First-principles data

When interstitial H near the interface of GeO2 on Ge(001) (2.5 Å into the Ge from interface 2, bonded to 1 O at charge +1, bonded to 1 Ge at charge -1) is calculated with TASK (remark: one site in one model; one charge is only metastable; includes a wider rearrangement of the stack; not converged with the cell's size; its depth differs with its charge; the same calculation in HSE06 missed its lab check), the thermodynamic transition level ε(+1/0) relative to the Ge valence band maximum is -0.16 eV and the thermodynamic transition level ε(+1/-1) relative to the Ge valence band maximum is -0.09 eV.